the reaction HfI4* + Si* → HfI3* + SiI* on Si-terminated HfSi(210) (axes b < c < a) by optB88-vdW//rev-vdW-DF2 (remark: the same calculation in rev-vdW-DF2 missed its lab check) => activation barrier from reactants adsorbed at infinite separation 0.54 eV
an O vacancy with added H near the interface of amorphous HfO2 on amorphous Al2O3, 0.9 Å into the amorphous Al2O3 from interface 1 by HISS (remark: one site in one model; the passivant doesn't stay bonded at the defect; a nearby site is lower; a lower state of another sort isn't counted; includes a wider rearrangement of the stack; its depth differs with its charge; the same calculation in HSE06 missed its lab check) => thermodynamic charge-state transition energy (+3/+1) measured from the valence band top of amorphous HfO2 3.10 eV
clean GaN(10-10) slab, O atom (in HO2; bonded to O, and to Ga of the surface) of reacted H2O2 (split into HO2 (on Ga) and H (on N)), coverage 1.01 per nm² by PBEsol ΔSCF on r2SCAN+rVV10 geometries (remark: not checked against measurements; other products may be lower; less sure, as electrons probably drifted into a level that the hole pulls down) => ΔEB(O 1s) relative to gas-phase H2O2 (O bonded to H and O) -4.15 eV
Ru/o-Hf0.5Zr0.5O2/Ru stack in short circuit ((111)-oriented Pca2_1 film, (0001)-oriented metal), 6 cation planes thick, ordered alloy, hcp Ru strained to fit the film, abrupt single-domain model, polarization counted from cubic fluorite, with Mo in place of the metal of the electrode's first plane at its top interface, polarized away from the top interface, at the interface that the polarization points away from by r2SCAN+rVV10 (remark: not checked against measurements) => number of contacts per unit area between film O and electrode Mo atoms 19.9 per nm², length of the shortest contact between oxygen in the film and molybdenum in the electrode 2.18 Å, average O(film)–Mo(electrode) bond length 2.26 Å, number of contacts per unit area between film Hf and electrode Mo atoms 15.5 per nm², length of the shortest contact between hafnium in the film and molybdenum in the electrode 2.96 Å, average Hf(film)–Mo(electrode) bond length 3.36 Å
(101)-oriented alpha-cristobalite SiO2 with 4.9 Q3 Si-OH surface sites per nm², band of the symmetric Hf-N stretch of N bonded to two C and Hf (mixed with the rock of CH3 bonded to N; symmetric N-C stretch of CH3 bonded to N; one mode per cell) at the reacting site after the step Mg-O-H* + Hf(NMe2)4 → Mg-O-Hf(NMe2)3* + HNMe2 (earlier: MgCp2 binds at O-H and loses Cp as CpH, then H2O replaces the grafted group's Cp with OH, releasing CpH), 1.6 nm² cell by r2SCAN+rVV10 (remark: not checked against measurements; the product may have lower forms) => out-of-plane IR intensity per cell 11 km/mol
substitutional Mg on the Al site at the Σ5 (310)[001] symmetric tilt grain boundary in L1₂-ordered Al3Sc, one solute atom per 1.06 nm² by RPBE (remark: not checked against measurements) => change in Griffith work of interfacial separation per solute atom (Rice-Wang, negative if embrittling), solute kept at the site where cleavage finds it 0.04 eV
aqueous-phase oxidation of GeH(SiH3)(OH)-SiH3 (a cluster representing SiGe) at the Ge-Si bond by the ClO⁻ ion, 3 further explicit waters, etchant at 1 mol/L, multistep oxidation by r2SCAN-D4/SMD//B3LYP-D4 (remark: this method missed its lab check; only the oxidant's O transfer was searched, and its Cl transfer may be much faster; ωB97M-V's barriers for Ge and SiGe are far above those from measured etch rates) => Gibbs energy of activation at 25 °C taken as the largest increase from the reactants or any preceding minimum 35.6 kJ/mol, log10 of the per-bond transition state theory rate in s⁻¹ at 25 °C in 1 M etchant 6.6
additional antimony atom in the amorphous W4N matrix, relaxed from the largest voids, mean over sites by RPBE on r2SCAN geometries (remark: the same calculation in r2SCAN missed its lab check; a learned potential made the glass; single hops understate the barrier to diffusion) => minimum migration energy for one hop 1.83 eV, solution energy at the saddle point of the lowest-barrier hop, relative to bulk Sb 3.68 eV
amorphous In-Zn mixed oxide with a molar In-to-Zn ratio of 2:1, O atom (neighbours In at 2.11 Å (which has 5 O), In at 2.16 Å (5 O), In at 2.19 Å (6 O), In at 2.31 Å (6 O); 2.42 Å from the defect) at an O vacancy (charge 0; the missing O was bonded to 4 In; nearest metals In at 2.0 Å, In at 2.0 Å, In at 2.5 Å, In at 2.6 Å and In at 3.3 Å) by r2SCAN (remark: not checked against measurements; a learned potential made the glass; it may ionize in a larger cell; includes a lasting rearrangement of the glass; with the core hole its sign may differ) => O 1s binding energy shift in the initial-state approximation, relative to the O mean in the pristine film 0.27 eV, defect-induced initial-state shift in the O 1s binding energy of the same atom 0.75 eV
N2H4* → NH2NH* + H* on EtCp-precovered Mo(110) (2.3 EtCp/nm²), 1.75 nm² cell by RPBE//rev-vdW-DF2 (remark: any barrier to entering the layer is left out) => saddle-point energy with respect to the gaseous reactant 0.83 eV
Sr,Mo-codoped polar orthorhombic HfO2 (Pca2₁) with 3.12% Sr and 3.12% Mo on the cation sites, stress-free, one quasi-random Hf30SrMoO64 cell by r2SCAN+rVV10 => effective coordination number of oxygen 3.3, average bond length of O 2.121 Å
gaseous SiCpCl2, name: dichloro(cyclopentadienyl)silicon by binary-encounter-Bethe (BEB) theory on G0W0 levels//ωB97X-D3(BJ) (remark: this method missed its lab check) => σ_max (total electron-impact ionization) 21.9 Å²
reaction Pt(CH3)2(CO)2* → Pt(CH3)2(CO)* + CO* on Si-terminated PtSi(011) (axes b < a < c) precovered with 5.7 Cl per nm², 1.58 nm² cell by r2SCAN+rVV10//rev-vdW-DF2 (remark: the same calculation in rev-vdW-DF2 missed its lab check on clean surfaces' barriers; the surface itself rearranges) => activation energy from the adsorbed reactant 1.28 eV
aluminum adatom defect on an unsupported β-phase antimonene monolayer by rev-vdW-DF2 (remark: depends on the cell's size; its spin or shape changed in this method; not checked against measurements) => uncharged-defect formation energy (μ_Al from bulk fcc Al) 1.22 eV
SiBr2 adsorbed on Si-terminated NbSi2(10-12) precovered with 15.6 Si per nm², 1.53 nm² cell by RPBE//rev-vdW-DF2 (remark: the same calculation in rev-vdW-DF2 missed its lab check on clean surfaces; the surface itself rearranges; an adsorbed state may be short-lived; the layer has a lower arrangement that the search missed; the layer is metastable) => adsorption energy E_ads (negative = bound) -1.76 eV
two-layer PtSSe on PtSe2 heterostructure in the AbC AcB stacking, with S-Pt-Se sequence from the bottom in the top layer, sites lettered from the bottom, anions in capitals, strained to a common lattice by r2SCAN+rVV10 (remark: not checked against measurements) => perpendicular distance between facing atomic planes of neighbouring layers 2.917 Å, electrostatic potential step Δφ across the slab (vacuum above minus below) 606.9 mV, rigid-layer shear (C) mode frequency 16.7 cm^-1, layer-breathing mode (LBM) frequency for rigid layers 26.7 cm^-1, areal density of electrons transferred from the bottom to the top layer 3.57 ×10¹² cm⁻²
monoclinic HfO2 (P21/c), Al on Hf's site next to Si on Hf's site, charge 0, spin 1/2, about C1 symmetry, nucleus: Hf with 7 O at 2.02 to 2.29 Å, 2.15 Å from the atom with the most spin by r2SCAN on HSE06 geometries (remark: a lower, rearranged state exists) => Voronoi spin population of the atom -0.004 electrons
AlAs (F-43m), recoiling As atom, bonded to 4 Al, 144-atom cell at 0 K, kicked about 3° off [110], 33° from pointing at a bonded neighbour, on a line that passes 0.2 Å from the As atom 4.0 Å ahead, one trajectory after a recoil of 32.6 eV by r2SCAN molecular dynamics => displacement of the primary knock-on atom from its lattice site at 59.97 fs 3.11 Å, displacement of the primary knock-on atom from its lattice site at 89.89 fs 3.65 Å, displacement of the primary knock-on atom from its lattice site at 134.5 fs 4.36 Å, displacement of the primary knock-on atom from its lattice site at 202.79 fs 5.03 Å, displacement of the primary knock-on atom from its lattice site at 302.63 fs 4.45 Å, displacement of the primary knock-on atom from its lattice site at 452.71 fs 3.29 Å
cubic zinc sulfide, P substituting for S (PS), charge +3, C1 symmetry, further mode above the host's phonon bands: the 2nd highest of 3 calculated, largest on an S with 4 Zn as neighbours by r2SCAN (remark: the defect has a further local mode, which wasn't calculated; the cell may be too small) => harm. freq. 393 cm^-1
free-standing θ-Al2O3(001) slab (C2/m) with 6 cation layers, indexed on a 11.8 × 2.9 × 5.6 Å cell, 2×1 cell, with 1 × (O added as a peroxide) on each face per 34 Å² cell by one-shot HSE06 on r2SCAN+rVV10 orbitals and geometries (remark: not checked against measurements) => surface peroxide formation energy E_f per extra O atom (bare slab reference, O2 reservoir, negative if favorable) -0.282 eV, IE shift vs. bare film (from bulk Ev, avg. of both faces) -2.53 eV
a-InGaZnO (In:Ga:Zn = 10:1:1), O atom (of a hydroxyl; neighbours In at 2.15 Å (which has 5 O), In at 2.16 Å (5 O), In at 2.33 Å (6 O); H at 0.968 Å; 0.97 Å from the defect) at interstitial H (charge +1; as a hydroxyl; nearest metals In at 2.7 Å, In at 2.7 Å, In at 2.9 Å, Zn at 3.1 Å and In at 3.1 Å), 1 eV broadening, energy scale calibrated to ZnO's measured peak by r2SCAN with a full core hole (remark: not checked against measurements; a learned potential made the glass) => O K-edge XANES peak height (absolute cross section, peak 1 of 3) 1.67 Mb, σ_peak (O K-edge, 2nd of 3 peaks) 0.75 Mb, maximum cross-section of the 3rd of 3 peaks in the O K-edge absorption spectrum 0.74 Mb
H-capped 4H-SiC(000-1), reaction CH4(g) + H* → CH3* + H2(g) (exchange with a surface group; the two bonds swap partners) at a surface C atom, 0.98 nm² cell by HSE06-D3(BJ)//r2SCAN+rVV10 with a ωB97M-V cluster correction (remark: not checked against measurements) => adsorption energy prior to reaction (negative values indicate binding) -0.13 eV, ΔE from infinitely separated reactants to infinitely separated products 0.79 eV, energy of the adsorbed products relative to the separated reactants, prior to desorption 0.74 eV, energy change on desorption of the product molecule (adsorbed → gas) 0.05 eV
rutile TiO2 (P42/mnm), Os on Ti's site, net spin 2 μB at charge +2 and 3 μB at charge +1 by DD-r2SCAN (remark: depends on the cell's size; the host also self-traps holes; such values missed their lab check) => vertical luminescence energy for valence-band hole capture, initial defect charge +1 0.52 eV, vertical photoionization energy for hole emission from charge state +2 2.13 eV
amorphous Ga-Zn mixed oxide with a molar Ga-to-Zn ratio of 1:2, O atom (bonded to 1 Ga and 3 Zn; 3.41 Å from the defect) at an O vacancy (charge 0; the missing O was bonded to 2 Ga and 1 Zn; nearest metals Zn at 1.5 Å, Ga at 1.9 Å, Ga at 2.4 Å, Ga at 2.9 Å and Zn at 3.2 Å) by r2SCAN (remark: such values missed their lab check; a learned potential made the glass; includes a lasting rearrangement of the glass) => C_Q (e²qQ/h) of ¹⁷O 3.58 MHz, quadrupole asymmetry parameter η 0.60